crystal & space group & theory & formation energy from the elements [eV/atom] \\
\hline
BaCe2EuO6 & Pmc21 & HSE06 hybrid DFT & -3.19 \\